## Al vacancy near the interface of Al0.5Ga0.5N strained in-plane to the GaN(0001) lattice, 3.5 Å inside Al0.5Ga0.5N, measured from interface 2 with the N-polar (000-1) face of GaN, bonded to 4 N
TASK results
remark: one site in one model; the defect moves or rebonds away from this site; not converged with the cell's size; a broken-symmetry spin state; the same calculation in HSE06 missed its lab check
effective correlation energy U_eff at charge state +2: -0.76 eV